DFT results

Q: What does DFT (r2SCAN) give for monoclinic Hg2Mg4SSe5 (Cm)?
A: The hole mass (harmonic mean over directions) is 0.527 m_e.

Q: What does DFT (PBEsol) give for trigonal Bi2CaO6 (P-31m) (remark: doubtful)?
A: The hole mass (harmonic mean over directions) is 3.534 m_e.